Calculated properties

We ran DFT (r2SCAN) on Pd at the Ir Σ11 (113) symmetric tilt GB with [1-10] tilt axis (fcc) (one solute per 0.86 nm² of GB, occupying the most loosely packed Ir site) (remark: this method missed its lab check) and found that its segregation energy from a substitutional site in bulk Ir (negative if bound) is -0.23 eV.